{"compound": "H-covered GaAs(110) at a coverage of 17.7 H atoms/nm², starting from the clean surface", "system": "removal of one surface atom as GaH3(g), 1.35 nm² supercell", "method": "r2SCAN+rVV10", "remark": "not checked against measurements; a rebuilt layer, which a real surface needn't reach; an upper bound", "energy cost of removal at the easiest site found, with any ligands abstracted from the surface [eV]": 2.81}
{"compound": "O adsorbed at 0.8 per nm² on Cl-terminated Ge(111) (one Cl on each top Ge)", "system": "removal of one surface atom as GeCl(g), 1.25 nm² supercell", "method": "r2SCAN+rVV10", "remark": "not checked against measurements; a rebuilt layer, which a real surface needn't reach; an upper bound", "energy cost of removal at the easiest site found, with any ligands abstracted from the surface [eV]": 3.75}